Computed values

At the r²SCAN level, N on O's site next to a vacancy of O in monoclinic HfO2 [P21/c] (charge +1, on the O site with 3 Hf at 2.04 to 2.14 Å and the O site with 4 Hf at 2.14 to 2.25 Å, atom: O with 4 Hf at 2.02 to 2.29 Å, 4.1 Å from the defect) shows a ground-state Bader charge of O of -1.32 e and a Bader charge difference Δq of O (defective minus pristine crystal) of 0.03 e.
At the r²SCAN level, F on O's site next to interstitial H in MgO [Fm-3m] (charge 0, atom: O with 6 Mg at 2.03 to 2.16 Å, 2.3 Å from the defect) shows a ground-state Bader charge of O of -1.66 e and a Bader charge difference Δq of O (defective minus pristine crystal) of 0.01 e.
According to r2SCAN on r2SCAN+rVV10 geometries, an O atom (bonded to N, and to Al of the surface) of intact adsorbed N2O on pristine NiAl (110) facet (adsorption density 1.08 nm⁻²) (remark: at best metastable, as a reacted form is lower) has a Bader charge on O in the ground state of -0.90 e, a Bader charge of O with the core hole (hole charge included) of -0.58 e and a core-hole-induced increase in the adsorbate's Bader electron count (overestimates CT) of 0.63.
At the r2SCAN on r2SCAN+rVV10 geometries level, an O atom (bonded to N) of intact adsorbed NO on bare Ru(0001) surface (adsorption density 0.99 nm⁻²) shows a Bader charge on O in the ground state of -0.47 e, a Bader charge of O with the core hole (hole charge included) of -0.44 e and a core-hole-induced increase in the adsorbate's Bader electron count (overestimates CT) of 0.93.
According to r²SCAN, a missing Si atom paired with an As-on-Si substitution (v_Si–As_Si) in α-quartz SiO2 (charge state -3) has a Bader atomic charge at a single O site (distance to defect centre: 2.9 Å) of -1.62 e, a Bader atomic charge at a single O site (distance to defect centre: 3.0 Å) of -1.54 e, a Bader atomic charge at a single O site (distance to defect centre: 3.1 Å) of -1.62 e, a Bader atomic charge at a single Si site (distance to defect centre: 3.5 Å) of 3.17 e, a Bader atomic charge at a single O site (distance to defect centre: 4.0 Å) of -1.61 e and a Bader atomic charge at a single Si site (distance to defect centre: 4.1 Å) of 3.25 e.
At the r²SCAN level, an O atom (bonded to 2 Si at 1.61 Å with an angle of 144°; 5.1 Å into the amorphous SiO2 from the electrode's outer plane) in a stack of a-SiO2 between platinum (111) contacts (remark: one small model of the interface; the stack has a lower, rebuilt form) shows a Bader charge on O in the ground state of -1.69 e and an electron gain Δn at the core-hole site (bands within ~1 eV of E_F) of 0.00.
According to r2SCAN on r2SCAN+rVV10 geometries, an O atom (bonded to C and Al, and to Si of the surface) of intact adsorbed AlMe2(OiPr) on bare Si(100), with buckled dimers (p(2×2)) (coverage 0.85 per nm²) (remark: at best metastable, as a reacted form is lower) has a Bader charge on O in the ground state of -1.47 e, a Bader charge of O with the core hole (hole charge included) of -0.89 e and a core-hole-induced increase in the adsorbate's Bader electron count (overestimates CT) of 0.20.
At the r²SCAN level, a Te-on-O substitution (Te_O) in monoclinic ZrO2 [P21/c, No. 14] (q = 0, 3-fold coordinated O site, host O–Zr bond lengths 2.05–2.16 Å) shows a mean QTAIM charge q(O) of 3 atoms 3.0 Å from the centre of the defect of -1.34 e, a Bader atomic charge at a single O site (distance to defect centre: 3.1 Å) of -1.31 e, a Bader atomic charge at a single O site (distance to defect centre: 3.2 Å) of -1.31 e, a Bader atomic charge at a single Zr site (distance to defect centre: 3.2 Å) of 2.65 e, a Bader atomic charge at a single Zr site (distance to defect centre: 3.4 Å) of 2.65 e and a Bader atomic charge at a single O site (distance to defect centre: 4.2 Å) of -1.35 e.
At the r²SCAN level, an O interstitial paired with a Cl-on-O substitution (O_i–Cl_O) in α-Al2O3 (charge state -1) shows a Bader atomic charge at a single O site (distance to defect centre: 0.2 Å) of -1.66 e, a Bader atomic charge at a single Al site (distance to defect centre: 1.6 Å) of 2.50 e, a Bader atomic charge at a single Al site (distance to defect centre: 1.8 Å) of 2.50 e, a Bader atomic charge at a single O site (distance to defect centre: 2.0 Å) of -1.66 e, a Bader atomic charge at a single Al site (distance to defect centre: 2.0 Å) of 2.52 e and a Bader atomic charge at a single Al site (distance to defect centre: 2.1 Å) of 2.51 e.
According to r2SCAN on r2SCAN+rVV10 geometries, a surface O atom (bonded to H, and to C of the adsorbate; 1.3 Å above the adsorbate-free surface's top heavy atom) beside reacted CO (turned into CHO2 (with OH from the slab, on In and Zn)) on amorphous InGaZnO4 surface with OH at an areal density of 6.9 nm⁻² (adsorption density 0.86 nm⁻²) (remark: one small patch, and a learned potential made the glass; the surface is metastable, as it has a lower form; other products may be lower) has a Bader charge on O in the ground state of -1.20 e and a Bader charge of O with the core hole (hole charge included) of -0.88 e.
According to r²SCAN, an O atom (bonded to 3 Al at 1.75 to 1.88 Å; 3.6 Å into the amorphous Al2O3 from the electrode's outer plane) in a stack of TiN(001)/amorphous Al2O3/TiN(001) with an excess of 5.2 O atoms nm⁻² (remark: one small model of the interface; the stack has a lower, rebuilt form) has a Bader charge on O in the ground state of -1.70 e and an electron gain Δn at the core-hole site (bands within ~1 eV of E_F) of 0.00.
At the r2SCAN on r2SCAN+rVV10 geometries level, a surface O atom (bonded to 3 Ir, and to Zr of the adsorbate; 0.1 Å above the adsorbate-free surface's top heavy atom) beside intact adsorbed Zr(NMe2)4 on Ir(111)-(2×2)-O (θ = 1/4, fcc sites) (adsorption density 0.98 nm⁻²) shows a Bader charge on O in the ground state of -0.97 e and a Bader charge of O with the core hole (hole charge included) of -0.71 e.